DFT results

Task: estimate the r2SCAN result for neutral v(Nb) (site 5 of 5) in Al3MoNb12 in Pmmm, No. 47 (32-atom cell, from the pure elements).
Answer: E_form 2.94 eV

Task: estimate the r2SCAN+D3(BJ) result for neutral Va(V) (5-fold site) in NbO10TaV2 in P1, No. 1 (28-atom cell, from the pure elements) (remark: doubtful: it includes the strain energy of another functional's geometry).
Answer: E_form 12.23 eV

Task: estimate the MACE-MPA-0 (machine-learned potential) result for Ti2AlN in P63/mmc.
Answer: cell volume per atom 13.2 A^3/atom

Q: What does PBEsol give for the (010) Ag2CrF8Ga surface in Cmmm, No. 65 (3.8 Å film)?
A: The surface energy σ is 0.09 J m⁻².

Task: estimate the HSE06 result for Pt2Cu3Al2 in R3m.
Answer: density of states N(E) averaged over approximately E_F ± 0.2 eV 0.310 states/eV per atom

Task: estimate the PBEsol result for LuY2Fe6Co3 in R-3m.
Answer: density of states N(E) averaged over approximately E_F ± 0.4 eV 1.104 states/eV per atom, spin polarisation near the Fermi level -35.68 %, maximum local spin moment 2.084 μ_B and ΔH_mix relative to LuY2Fe9 (R-3m) and LuY2Co9 (R-3m) 6.320 meV per atom

Task: estimate the vdW-DF3-opt1 result for the (100) GeTaY surface in P4/nmm, No. 129 (8.0 Å film).
Answer: density of states N(E) averaged over approximately E_F ± 0.2 eV 0.859 states/eV per atom

Q: What does PBEsol give for the (010) surface of BaMgSi in Pnma (11.9 Å film)?
A: The mean nearest-neighbour distance is 2.912 Å, the slab thickness between the outermost nuclei is 9.671 Å and the shortest nearest-neighbor distance is 2.685 Å.

Task: estimate the PBEsol+DMFT result for Cr(V) in O4TiV in Pca21, No. 29 (25% Cr).
Answer: maximum long-time d-shell magnetic moment in the paramagnetic phase 2.884 μ_B and max. instantaneous d moment 3.045 μ_B

Q: What does HSEsol give for the (11-20) surface of CsY2TlSe4 in P-6m2 (4.1 Å film)?
A: The ionization potential (IP) is 5.76 eV.

Task: estimate the r2SCAN result for the (110) Cl6Cs2Se surface in Fm-3m, No. 225 (14.5 Å film).
Answer: ionization potential (IP) 6.99 eV

Task: estimate the TM result for neutral H(i) in Ba3Mg4Sr in P4/mmm, No. 123 (32-atom cell, from the pure elements) (remark: doubtful: it includes the strain energy of another functional's geometry).
Answer: E_form -0.53 eV

Task: estimate the r2SCAN result for Pd2Cu4Ag in Cm.
Answer: ρ 10.19 g/cc, mean nearest-neighbour distance 2.607 Å, lattice parameter along the a axis 8.577 Å, b-axis length 3.654 Å, lattice parameter c 6.032 Å and interaxial angle β in the conventional cell 97.44 °

Task: estimate the SG4 result for the (010) surface of YAu6Al in C2/m (10.8 Å film).
Answer: vacuum work function 4.35 eV

Task: estimate the PBEsol result for Ga(Au) (11-fold site) in Au2Sn2Zn3 in P63/mmc, No. 194 (1 in 12) (remark: doubtful).
Answer: substitution energy 0.91 eV

Q: What does MS-B86bl give for neutral v(Ni) (next to 5 Au, 3 In and 3 Ni) in Au3In3Ni3Pd in P3m1, No. 156 (30-atom cell)?
A: The density of states N(E) averaged over approximately E_F ± 0.4 eV is 0.538 states/eV per atom.

Q: What does PBEsol give for Co10Ni3Pt3 in Imm2, No. 44?
A: The cell volume per atom is 11.4 A^3/atom.

Task: estimate the r2SCAN result for Au2Co3Cu2N2Ni in Fmmm, No. 69.
Answer: total magnetic moment per atom 0.49 μ_B/atom

Q: What does LC-ωPBE give for H(O) in GeO in Pca21, No. 29 (1 in 16)?
A: The computed energy separation between the highest filled and lowest empty states is 5.610 eV, the net μ_spin per cell is 1 μ_B and the maximum local spin moment is 0.138 μ_B.

Q: What does HSE06 give for the (11-20) AsC2Hf4In surface in P-6m2, No. 187 (6.7 Å film)?
A: The vacuum work function is 3.52 eV.

Q: What does r2SCAN give for neutral Zn(Ag) in AgCu2Sc4Zn in R-3m, No. 166 (32-atom cell, from the pure elements)?
A: The E_form is -0.32 eV.

Task: estimate the PBEsol result for the (010) O4STe surface in Ima2, No. 46 (12.3 Å film).
Answer: ionization potential (IP) 7.07 eV

Q: What does rev-vdW-DF2 give for neutral v(Sn) (site 1 of 3) in LaSn6Ta6 in P6/mmm, No. 191 (26-atom cell, from the pure elements) (remark: doubtful: it includes the strain energy of another functional's geometry)?
A: The E_form is 3.60 eV.

Q: What does r2SCAN+D3(BJ)-ATM give for Sr(Ca) (site 1 of 2) in AgCa2O6Ru in R3, No. 146 (1 in 14)?
A: The net μ_spin per cell is 7 μ_B and the maximum local spin moment is 1.320 μ_B.